Calculated properties

Calculations on the reaction O-H* + HfCl4 → O-HfCl3* + HCl at a full inhibitor layer of 2,2,6,6-tetramethyl-3,5-heptanedione (enol) (bound by Hthd + OH* → C11H19O2* + H2O; 1.4 per nm²) on amorphous SiO2 with 4.1 OH per nm² (1.45 nm² cell, gas at 10 Pa) with transition-state theory on rev-vdW-DF2//r²SCAN+rVV10 (remark: not checked against measurements; a higher saddle may lie on the way; an unconfirmed saddle; one patch of a glass that a learned potential made; the reference layer relaxed to a lower form; the slab has a lower form; with estimated vibrations) yield an Arrhenius activation energy of the reaction from the adsorbed state at 250 °C of 0.68 eV, a log10 of the forward rate constant from the adsorbed state (s⁻¹) at 250 °C of 6.5, a log10 of the reverse rate constant in s⁻¹ at 250 °C of 10.4 and a log10 of the reactive sticking coefficient at 250 °C of -3.8.
Calculations on the reaction Ru(C6H6)(chd) → Ru(C6H6)* + chd (Ru(C6H6)(chd) = (benzene)(1,3-cyclohexadiene)ruthenium) on a-Si3N4 with 4.3 NH2/nm² and 4.3 NH/nm² (10 Pa gas pressure, 1.16 nm² cell) with transition-state theory on rev-vdW-DF2//r²SCAN+rVV10 (remark: this method missed its lab check on sticking probabilities; a lower path may exist; an upper limit; from a constrained structure, not a true saddle; its edge-sharing tetrahedra may be unusually reactive; one patch of a glass that a learned potential made; the slab has a lower form; with estimated vibrations) yield an Arrhenius activation energy of the reaction from the adsorbed state at 250 °C of 2.55 eV, a log10 of the forward rate constant from the adsorbed state (s⁻¹) at 250 °C of -11.3 and a log10 of the reactive sticking coefficient at 250 °C of -22.7.